Computed values

| formula | symmetry | case | theory | result |
|---|---|---|---|---|
| MgZnPI | P3m1 | (0001) biaxial strain, ε = +1.6% | PET-OMat-S (machine-learned potential) | strain-induced change in total energy 4.076 meV/atom; average in-plane stress (tensile positive) 1.336 GPa |
| Cs$_{3}$PtO$_{2}$ | P4$_{2}$/mnm | - | MACE-MPA-0 (machine-learned potential) | Hill-averaged shear modulus G$_{H}$ 7.75 GPa; Young's modulus E in the Hill approximation 21.13 GPa; C$_{11}$ 51.26 GPa; C$_{12}$ 31.28 GPa; C$_{13}$ 16.81 GPa; C$_{33}$ 24.94 GPa |